{"compound": "LiTl2Br3", "space_group": "Pnma", "method": "r2SCAN+rVV10", "cell volume per atom [Å3/atom]": 30.5}
{"compound": "CaPtInGa", "space_group": "C2/m", "method": "r2SCAN meta-GGA", "Bader partial charge averaged over Ca sites [e]": 1.40, "Bader partial charge averaged over Pt sites [e]": -1.58, "Bader partial charge averaged over In sites [e]": 0.09, "Bader partial charge averaged over Ga sites [e]": 0.09}
{"compound": "Ge(BF4)2", "space_group": "C2/m", "method": "r2SCAN+rVV10", "c-axis hole effective mass [m_0]": 1.4, "hole effective mass along the b axis [m_0]": 4.2}
{"compound": "SrY4Au5", "space_group": "P4/mmm", "method": "r2SCAN meta-GGA", "minimum yttrium–gold bond distance d_min [angstrom]": 3.01, "minimum strontium–gold bond distance d_min [angstrom]": 3.37}
{"compound": "Hf4Co7Si6", "space_group": "Im-3m", "method": "r2SCAN meta-GGA", "hafnium electric field gradient (Vzz) [×10²¹ V/m²]": 38.6, "Hf quadrupolar asymmetry parameter ηQ": 0.00, "modulus of the hafnium nuclear quadrupole coupling e²Qq/h [MHz]": 3148, "Hf NQR frequency ν_NQR (highest line) [MHz]": 674, "silicon electric field gradient (Vzz) [×10²¹ V/m²]": 2.12, "Si quadrupolar asymmetry parameter ηQ": 0.00}
{"compound": "BaSrIr2N2", "space_group": "P-4m2", "method": "r2SCAN meta-GGA", "wavelength of the dip in R(λ) [nm]": 550, "dip reflectivity R_dip [%]": 36}
{"compound": "LiC5H3O4N2·H2O", "space_group": "P1", "method": "r2SCAN+rVV10", "average volume of lithium atoms by Bader partitioning [Å^3]": 3.0, "average volume of carbon atoms by Bader partitioning [Å^3]": 6.7, "average volume of oxygen atoms by Bader partitioning [Å^3]": 17.4, "average volume of nitrogen atoms by Bader partitioning [Å^3]": 13.0, "average volume of hydrogen atoms by Bader partitioning [Å^3]": 2.9}
{"compound": "Li2PbSiSe2S2", "space_group": "C2", "method": "r2SCAN meta-GGA", "electron effective mass [m_0]": 0.50}
{"compound": "BaCu5Si2", "space_group": "Immm", "method": "r2SCAN meta-GGA", "reflectivity for light of wavelength 450 nm [%]": 41, "reflectivity for light of wavelength 550 nm [%]": 42, "reflectivity for light of wavelength 633 nm [%]": 46, "reflectivity for light of wavelength 650 nm [%]": 47}
{"compound": "C12H12F4O8Zn", "space_group": "P-1", "method": "r2SCAN+rVV10", "number of electrons in occupied 3d states per Zn atom": 10, "centre of gravity of the occupied Zn 3d states with respect to the top of the valence band [eV]": -4.09, "number of electrons in occupied 1s states per H atom": 0.6, "centre of gravity of the occupied H 1s states with respect to the top of the valence band [eV]": -5.36, "number of electrons in occupied 2p states per C atom": 2.4, "centre of gravity of the occupied C 2p states with respect to the top of the valence band [eV]": -5.31}
{"compound": "Sc4CSe3", "space_group": "I4/mmm", "method": "r2SCAN meta-GGA", "ε2 at 3 eV excluding the intraband (Drude) term": 6.1, "ε2 at 5 eV excluding the intraband (Drude) term": 9.0}
{"compound": "Sc2AuSe", "space_group": "Cmcm", "method": "r2SCAN meta-GGA", "ratio of absorption cross-section to particle volume for a small sphere suspended in water at wavelengths of 400 to 700 nm [μm²/μm³]": 23, "ratio of absorption cross-section to particle volume for a small sphere suspended in water at wavelengths of 700 to 1350 nm [μm²/μm³]": 9.3}
{"compound": "Hf4AuC2N", "space_group": "R-3m", "method": "r2SCAN meta-GGA", "partial DOS of Hf 5d states at EF per eV and Hf atom": 0.58, "partial DOS of Au 5d states at EF per eV and Au atom": 0.16, "partial DOS of C 2p states at EF per eV and C atom": 0.095, "partial DOS of N 2p states at EF per eV and N atom": 0.16}
{"compound": "CrZr2Se4", "space_group": "C2/m", "method": "HSE06 hybrid DFT", "computed band gap [eV]": 0.00}
{"compound": "wollastonite (CaSiO3)", "space_group": "P-1", "method": "r2SCAN meta-GGA", "shear modulus [GPa]": 50.8, "modulus of elasticity [GPa]": 131, "Poisson's coefficient ν": 0.29, "density [g/cm³]": 2.91, "bulk modulus of elasticity [GPa]": 102, "elastic anisotropy (universal index)": 0.66, "experimental value": "density = 2.899 g/cm³ (pseudowollastonite (triclinic), 298 K); CaSiO3 (cubic perovskite, Pm-3m): bulk modulus = 236 GPa (300 K, isothermal, third-order Birch-Murnaghan fit, P-V equation of state)"}
{"compound": "CsUF5", "space_group": "Imma", "method": "r2SCAN+U", "enthalpy of formation [eV atom⁻¹]": -3.71}